ScGe3 in Pm-3m by DFT (r2SCAN) -> nearest neighbours (Sc–Ge) 2.94 Å
Tm3PmNa4Te8 in R-3m by r2SCAN+rVV10 -> nearest neighbours (Tm–Te) 3.05 Å, nearest neighbours (Pm–Te) 3.12 Å, nearest neighbours (Na–Te) 3.15 Å